Calculated properties

| Crystal | Space group | Case | Theory | Remark | CBM effective mass [m₀] |
|---|---|---|---|---|---|
| strontium calcium aluminum oxide SrCa<sub>3</sub>Al<sub>4</sub>O<sub>10</sub> | P1 | - | N12 | - | 0.48 |
| Pb<sub>8</sub>Cd<sub>2</sub>Te<sub>3</sub>SSe<sub>6</sub> | Pm | - | r²SCAN | doubtful | 0.19 |
| Cd3ZnTe4 | Cm | - | TASK | - | 0.14 |
| ordered AlP<sub>0.6</sub>As<sub>0.4</sub> | Cm | - | r²SCAN | doubtful | 0.32 |
| Mg2Hg2SeS3 | Pm | - | GGA-PBEsol | - | 0.13 |
| CsRbLi<sub>2</sub>Cd<sub>2</sub>Te<sub>4</sub> | C222 | - | HSE06 | - | 0.19 |
| RuAsSe | P21 | - | r²SCAN+rVV10 | doubtful | 0.75 |
| ordered OsSi<sub>0.25</sub>Ge<sub>0.75</sub> | R3 | - | HSE06 | - | 1.63 |
| CsRbPdSe2 | Imm2 | - | r²SCAN+SOC | - | 0.79 |
| In<sub>2</sub>Al<sub>4</sub>Te<sub>5</sub>Se | Cm | - | MS-B86bl | - | 0.32 |
| Hg2Zn8S2Te7Se | C2 | - | GGA-PBEsol | - | 0.06 |
| W<sub>2</sub>Mo<sub>3</sub>S<sub>6</sub>Se<sub>4</sub> | Cm | 2D sheet, 2 layers | HSE06+D3(BJ) | - | 0.41 |